At the DFT-r2SCAN level, rhombohedral Ga5PBi2Sb2 in R3m, No. 160 shows a D(E) averaged from about 0.2 eV below to about 0.2 eV above EF of 0.057 states/eV per atom.
According to PBEsol+D3(BJ), InB5P3Sb3 in P3m1 has a calculated band gap of 0.00 eV.
According to r2SCAN0, trigonal Hg8SeTe7 in P3m1, No. 156 has a calculated minimum direct band gap of 0.513 eV.
According to DFT-PBEsol, cubic intermetallic TiNi3 in Pm-3m, No. 221 (at the lattice parameters of TiRh3) has a lowest zone-center optical phonon frequency (negative if imaginary) of 126.1 cm-1.
At the DFT-HSE06 level, orthorhombic CdSiPBi in I212121, No. 24 shows a calculated band gap of 0.30 eV.
According to r2SCAN+D3(BJ), trigonal hafnium zirconium tin selenide (HfZrSnSe6) in P312, No. 149 (-0.5% isotropic strain within the (0001) plane) (remark: without LO-TO splitting) has a highest Γ-point phonon frequency of 244 cm-1.
At the DFT-HSE06 level, tetragonal intermetallic ZrVW in P4/nmm, No. 129 (at the lattice parameters of TiVW) shows a calculated band gap of 0.00 eV.
According to DFT-PBEsol, tetragonal lithium bismuth antimonide (Li6BiSb) in P4/mmm, No. 123 has an average volume per atom of 17.7 A^3/atom.
At the DFT-r2SCAN level, W2SiC in Imm2 shows a lowest zone-center optical phonon frequency (negative if imaginary) of 149.4 cm-1.
According to HSE06+D3, monoclinic Hf2S3Se in Pm, No. 6 (-2.25% isotropic strain within the (100) plane) has a calculated minimum direct band gap of 1.360 eV, a ΔE vs. the undeformed cell of 13.04 meV atom⁻¹ and a mean in-plane stress (negative in compression) of -3.996 GPa.
At the DFT-HSE06 level, hexagonal tungsten molybdenum vanadium carbide (WMoVC3) in P-6, No. 174 shows a D(E) averaged from about 0.2 eV below to about 0.2 eV above EF of 0.352 states/eV per atom.
At the WC level, hexagonal lutetium tantalum nitride (LuTaN2) in P63/mmc, No. 194 shows a D(E) averaged from about 0.2 eV below to about 0.2 eV above EF of 0.019 states/eV per atom.
At the DFT-HSE06 level, TaTiGe2Si2 in C2/m shows a D(E) averaged from about 0.2 eV below to about 0.2 eV above EF of 0.367 states/eV per atom.
At the DFT-PBEsol level, rhombohedral rubidium thallium barium bromide (RbTlBa2Br6) in R3, No. 146 shows an average volume per atom of 42.2 A^3/atom.
At the DFT-r2SCAN level, cubic intermetallic FePd7 in Fm-3m, No. 225 shows a lowest zone-center optical phonon frequency (negative if imaginary) of 58.92 cm-1.
According to DFT (LDA), Sr2CuAg in P4/mmm has a formation energy per atom of -0.08 eV per atom.